Calculated properties

Compound; Case; Method; Result
gas-phase reaction Hf(N(CH3)2)3Cp + HOSiH2OSiH2OH → Hf(OSiH2OSiH2OH)(N(CH3)2)2Cp + HN(CH3)2; "second reactant: a molecular model of a pair of neighbouring silanols; surface modeled: silica"; ωB97X-D3(BJ); "H-O distance (new bond in the first product) 0.99 Å; H-O Mayer bond order (new bond in the first product) 0.84"
gas-phase protolysis Cu(P(CH3)3)(acac) + HI → Cu(P(CH3)3)I + Hacac; Hacac: acetylacetone (enol), acac: acetylacetonate; ωB97X-D3(BJ); "H-O distance (new bond in the second product) 1.01 Å; H-O Mayer bond order (new bond in the second product) 0.86"